First-principles data

At the PBE level, HfNF (P-1) (+1% biaxial strain in the (001) plane) shows a V/N of 13.9 Å³ per atom.
At the PBEsol level, Hf3SnO8 (Immm) shows a V/N of 12.4 Å³ per atom.